Computed values

When antiparallel bilayer HfS₂ with AbC AcB stacking (under -2% biaxial strain, stacking listed bottom to top, anions in uppercase) is calculated with rev-vdW-DF2 with spin-orbit coupling (remark: not checked against measurements), the difference in mean electrostatic potential at the atomic sites (upper layer minus lower) is 55.8 mV.
We ran r2SCAN+rVV10 on a rhombohedral-stacked WSe₂ bilayer in the AbA BcB configuration (sites labeled bottom to top, uppercase for anions and lowercase for cations) (remark: not checked against measurements) and found that its difference in mean electrostatic potential at the atomic sites (upper layer minus lower) is -46.4 mV and its electron transfer from the bottom layer to the top layer is 1.40 ×10¹² cm⁻².
We ran HSE06 on r2SCAN+rVV10 geometries on an α-In₂Se₃/α-In₂Se₃ bilayer (top layer fourfold side down, bottom layer fourfold side up, stacking AcBbA BcCaB) (under +1% biaxial strain, stacking listed bottom to top, anions in uppercase) (remark: not checked against measurements; a layer's own planes slip at some shifts, so it may keep its form only by symmetry) and found that its difference in mean electrostatic potential at the atomic sites (upper layer minus lower) is 5.7 mV.
When an antiparallel bilayer of ZrSe2 in AbC AcB stacking (sites lettered from the bottom, anions in capitals) is calculated with rev-vdW-DF2 with spin-orbit coupling (remark: not checked against measurements), the difference in mean electrostatic potential at the atomic sites (upper layer minus lower) is 75.7 mV.
We ran rev-vdW-DF2 with spin-orbit coupling on antiparallel bilayer PtSe₂ with AbC AcB stacking (sites labeled bottom to top, uppercase for anions and lowercase for cations) (remark: not checked against measurements) and found that its difference in mean electrostatic potential at the atomic sites (upper layer minus lower) is 76.2 mV.
We ran HSE06 on r2SCAN+rVV10 geometries on antiparallel bilayer PtS₂ with AbC AcB stacking (under +2% biaxial strain, stacking listed bottom to top, anions in uppercase) (remark: not checked against measurements) and found that its difference in mean electrostatic potential at the atomic sites (upper layer minus lower) is 92.2 mV.
We ran rev-vdW-DF2 with spin-orbit coupling on antiparallel bilayer HfSe₂ with AbC AcB stacking (under +4% biaxial strain, stacking listed bottom to top, anions in uppercase) (remark: not checked against measurements) and found that its difference in mean electrostatic potential at the atomic sites (upper layer minus lower) is 37.2 mV.
We ran rev-vdW-DF2 with spin-orbit coupling on a vdW bilayer of InSe with zero twist angle and AbbA BccB stacking (under +1% biaxial strain, stacking listed bottom to top, anions in uppercase) (remark: not checked against measurements) and found that its difference in mean electrostatic potential at the atomic sites (upper layer minus lower) is -5.0 mV.
When the polar Ab Bc configuration of parallel bilayer BN (under +2% biaxial strain, stacking listed bottom to top, anions in uppercase) is calculated with HSE06 on r2SCAN+rVV10 geometries (remark: not checked against measurements), the difference in mean electrostatic potential at the atomic sites (upper layer minus lower) is 117.9 mV.